DFT results

* W<sub>2</sub>AuAl in #139: LAK formation energy 0.3 eV atom⁻¹
* Co<sub>10</sub>CuRu in #8: PBEsol ρ 9.772 g/cm3, average nearest-neighbor distance ⟨d<sub>NN</sub>⟩ 2.440 Å, cell parameter a 4.969 Å, unit cell dimension b 7.983 Å, cell length c 6.578 Å, conventional unit cell angle β 100.9 degrees
* C<sub>13</sub>H<sub>12</sub>Cl<sub>2</sub>N<sub>2</sub>OZn in #2: PBEsol+D3(BJ) (remark: doubtful) directionally averaged hole effective mass (harmonic mean) 7.321 m0
* GeP<sub>2</sub>O<sub>6</sub>F<sub>2</sub> in #147, on the lattice of SnP2O6F2: optPBE-vdW electron band mass 0.86 m0
* Ru<sub>6</sub>Zn<sub>5</sub>Sn in #65: PBEsol density of states within about 0.4 eV of the Fermi energy 1.200 states/eV per atom, spin polarisation in the vicinity of the Fermi level -7.70 %, largest local magnetic moment (spin contribution) 0.413 μ_B
* ScPd2Cd in Fm-3m: TM calculated VBM–CBM gap 0.0 eV
* Li<sub>3</sub>CoC<sub>4</sub> in #71: HSEsol atomic volume 10 A^3/atom
* Sr<sub>2</sub>Sc<sub>2</sub>O<sub>5</sub> in #123, -2% uniaxial strain along [100]: DD-RSH-CAM calculated VBM–CBM gap 4.9 eV
* CO<sub>2</sub> in #136, started as P42/mnm: HISS (remark: doubtful: it includes the strain energy of another functional's geometry) total energy with respect to the R-3c structure -2.32 meV per atom
* YRu in P63/mmc: RPA@r²SCAN total energy with respect to the CsCl structure type 42.79 meV per atom
* CuRuBr<sub>6</sub> in #12: vdW-DF2 net spin moment 0.3 μ_B/atom
* Ba<sub>3</sub>W<sub>2</sub>O<sub>9</sub> in #166: HSE06 elastic tensor component C<sub>33</sub> 156.8 GPa, elastic tensor component C<sub>44</sub> 46.47 GPa, Poisson's ratio from the Hill-averaged bulk and shear moduli 0.266, polycrystalline longitudinal sound velocity 4.856 km s⁻¹, polycrystalline transverse sound velocity 2.740 km s⁻¹, Debye temperature derived from elastic moduli 374.9 K
* Li2Ba2AsBi in Ama2: vdW-DF-C09 electron band mass 0.30 m0
* PdAu<sub>5</sub>Zn<sub>4</sub> in #65: PET-OMat-S (machine-learned potential) atomic volume 16 A^3/atom
* C<sub>8</sub>O<sub>4</sub>Te<sub>2</sub> in #29: HSE06+D3(BJ) calculated minimum direct band gap 2.043 eV, directionally averaged hole effective mass (harmonic mean) 1.827 m0
* LaNiO6Br in P312: r²SCAN+rVV10 (remark: not the ground state) largest local magnetic moment (spin contribution) 1.655 μ_B